trigonal ZrMoCN [P-3m1] was studied in PET-MAD-S 1.6 (machine-learned potential), where its energy of formation equals -0.57 eV/atom.
An isolated sheet of SnGeSeTe (+0.8% uniaxial strain along the shortest lattice vector) was studied in rev-vdW-DF2, where its lattice constant a equals 4.248 Å, its lattice constant b equals 4.533 Å, its mean distance to the nearest neighbour equals 2.729 Å, its height between the outermost atoms equals 8.680 Å, its shortest distance from Sn to its first shell of neighbours equals 2.729 Å and its longest distance from Sn to its first shell of neighbours equals 3.224 Å.